At the r2SCAN meta-GGA level, aluminum-doped In2O3 (Ia-3) with [Al_In] = 1.9×10²¹ cm⁻³ (6.25% of that sublattice) (periodic array of neutral dopants, site beside 6 O, at the undoped r2SCAN lattice, a competing form, moved to the site beside 6 O, site symmetry 2) (remark: not checked against measurements) shows an energy relative to the preferred form with site symmetry -3 of 0.21 eV, a mean nearest-neighbor distance of Al of 2.010 Å, a shortest nearest-neighbor distance of Al of 1.942 Å, a longest nearest-neighbor distance of Al of 2.083 Å and a displacement of Al from the lattice site of 0.01 Å.